Computed values

BaBi2S3O3 [Cm] by DFT-LDA (remark: doubtful: the cell and its end members may not have kept one structure) → enthalpy of mixing ΔH_mix from the P3̄1m end members BaBi₂O₆ and BaBi₂S₆ -39.11 meV atom⁻¹